DFT results

At the r²SCAN level, Zn12Y(110) surface in I4/mmm, No. 139 (terminated by a half layer of Zn, with 2 Zn and 2 Zn beneath) shows a work function of 4.49 eV.
At the r²SCAN level, MoSi(100) surface in P4/nmm, No. 129 (terminated by a half layer of MoSi, with MoSi beneath) shows a work function of 4.32 eV.